Computed values

perovskite CaTiO3 with 7 Ti replaced by Sn in a supercell of 8 formula units, single SQS, relaxed to zero stress by r2SCAN+rVV10 (remark: not checked against measurements) => energy of formation from the perovskites, 0.125 CaTiO3 + 0.875 CaSnO3 20.9 meV per formula unit